Calculated properties

Calculations on Zr3GeC (Cmcm) with DFT-r2SCAN yield a formation energy from the elements of -0.91 eV/atom.
Calculations on Ti2Te2S (P21/m) with DFT-r2SCAN yield a formation energy from the elements of -1.11 eV/atom.
With DFT-r2SCAN, we obtain for MoPd5Ag2 (I4/mmm, no. 139) a formation energy from the elements of -0.05 eV/atom.
With DFT-r2SCAN, we obtain for Ir2Al5 (P63/mmc, no. 194) a formation energy from the elements of -0.81 eV/atom.
With DFT-r2SCAN, we obtain for BiNbO4 (I41/a, no. 88) a formation energy from the elements of -2.28 eV/atom.
Calculations on ZrPt2Cu (Pmmn) with DFT-r2SCAN yield a formation energy from the elements of -0.90 eV/atom.
Calculations on K3CmSi2O7 (P63/mmc, no. 194) with DFT-r2SCAN yield a formation energy from the elements of -2.85 eV/atom.
With r2SCAN+rVV10, we obtain for La4Sn2I3 (P-3m1) a formation energy from the elements of -1.32 eV/atom.
Calculations on Ir3Ge4 (C2/m, no. 12) with DFT-r2SCAN yield a formation energy from the elements of -0.29 eV/atom.
Calculations on La6ZnGa3 (P21/m, no. 11) with DFT-r2SCAN yield a formation energy from the elements of -0.45 eV/atom.
Calculations on Na7NbP4 (Pmn21, no. 31) with DFT-r2SCAN yield a formation energy from the elements of -0.62 eV/atom.
Calculations on Nb5GaB2 (I4/mcm, no. 140) with DFT-r2SCAN yield a formation energy from the elements of -0.57 eV/atom.
With r2SCAN+rVV10, we obtain for Sr3Hg2Sb4 (C2/m, no. 12) a formation energy from the elements of -0.82 eV/atom.
Calculations on Li2CrVO4 (C2/m, no. 12) with r2SCAN+U yield a formation energy from the elements of -2.44 eV/atom.
With r2SCAN+rVV10, we obtain for RbNa2InBr4 (P2/m) a formation energy from the elements of -1.54 eV/atom.
With DFT-r2SCAN, we obtain for Ho4PdGa12 (Im-3m) a formation energy from the elements of -0.65 eV/atom.
Calculations on Y2ZrSe5 (Cmcm, no. 63) with r2SCAN+rVV10 yield a formation energy from the elements of -1.84 eV/atom.
With DFT-r2SCAN, we obtain for Mn2Ge (Pnma, no. 62) a formation energy from the elements of -0.17 eV/atom.
With DFT-r2SCAN, we obtain for Rb2AgGaF6 (Fm-3m, no. 225) a formation energy from the elements of -2.69 eV/atom.
With r2SCAN+rVV10, we obtain for RbPuTeCl2 (Cmcm, no. 63) a formation energy from the elements of -2.03 eV/atom.
Calculations on Ti2CrGe6 (C222, no. 21) with DFT-r2SCAN yield a formation energy from the elements of -0.20 eV/atom.
With DFT-r2SCAN, we obtain for Ni5AlP2 (Immm, no. 71) a formation energy from the elements of -0.48 eV/atom.
With DFT-r2SCAN, we obtain for Sr2GdRuO6 (C2/m, no. 12) a formation energy from the elements of -2.68 eV/atom.
Calculations on pyrochlore Ce2Hf2O7 with r2SCAN+U yield a formation energy from the elements of -3.94 eV/atom.
With r2SCAN+U, we obtain for Sr2VMoO6 (Pmmm, no. 47) a formation energy from the elements of -2.78 eV/atom.
With r2SCAN+rVV10, we obtain for C10H13N3O6 (P1) a formation energy from the elements of -0.48 eV/atom.
Calculations on C10H17N3O5 (P-1, no. 2) with r2SCAN+rVV10 yield a formation energy from the elements of -0.44 eV/atom.
Calculations on Na3PtSb2 (Immm, no. 71) with r2SCAN+rVV10 yield a formation energy from the elements of -0.53 eV/atom.
With DFT-r2SCAN, we obtain for Zr6AgIn5 (Cmmm) a formation energy from the elements of -0.37 eV/atom.
With DFT-r2SCAN, we obtain for CrMn2Si6 (C222, no. 21) a formation energy from the elements of -0.17 eV/atom.
Calculations on α-Cd3P2 (P42/nmc, no. 137) with DFT-r2SCAN yield a formation energy from the elements of -0.15 eV/atom. Measurements on Cd3P2 (P42/nmc) find a formation enthalpy of -113 kJ/mol (298 K).
Calculations on Ag6BrCl5 (P3m1, no. 156) with r2SCAN+rVV10 yield a formation energy from the elements of -0.55 eV/atom.